First-principles data

1. hydroxylated α-Al2O3(0001) surface with 15.3 bridging OH groups per nm², surface O atom (bonded to 2 Al, and to Al of the adsorbate; level with the adsorbate-free surface's top heavy atom; one of 2 alike) beside the adsorbed product of the step O-H* + O-AlMeCl* → (O)2AlCl* + CH4 (earlier: AlMe2Cl monomer binds at O-H and loses Me as CH4), coverage = 0.73/nm2: PBEsol ΔSCF on r2SCAN+rVV10 geometries (remark: its lab check passed, but had no case like this; the product may have lower forms) core-level O 1s binding energy (from the vacuum level of the adsorbate-free surface, calibrated to one measured line) 534.32 eV, core-level O 1s binding-energy shift (relative to the substrate's own line) -0.02 eV
2. α-cristobalite SiO2(101) with 4.9 single silanols per nm², O atom (in C6H19HfInN3O2; bonded to H and In; accepting an H bond from O) of the adsorbed product of the step In-O-H* + Hf(NMe2)4 → In-O-Hf(NMe2)3* + HNMe2 (earlier: InMe3 binds at O-H and loses Me as CH4, then H2O replaces the grafted group's Me with OH, releasing CH4 (twice)), coverage 0.61 per nm²: HSE06 ΔSCF on r2SCAN+rVV10 geometries (remark: its lab check passed, but had no case like this; the product may have lower forms) core-level O 1s binding energy (from the vacuum level of the adsorbate-free surface, calibrated to one measured line) 537.29 eV, core-level O 1s binding-energy shift (relative to the substrate's own line) -0.66 eV
3. hydroxylated (-111) surface of monoclinic HfO2 with 2.3 terminal and 2.3 bridging OH groups per nm², surface O atom (bonded to 3 Hf, and to Sn of the adsorbate; 1.1 Å below the adsorbate-free surface's top heavy atom) beside reacted Sn(NMe2)4 (turned into C8H25N4Sn (with H from the slab, on Hf and O)), coverage = 0.76/nm2: PBEsol ΔSCF on r2SCAN+rVV10 geometries (remark: its lab check passed, but had no case like this; other products may be lower) core-level O 1s binding energy (from the vacuum level of the adsorbate-free surface, calibrated to one measured line) 535.36 eV, core-level O 1s binding-energy shift (relative to the substrate's own line) 0.01 eV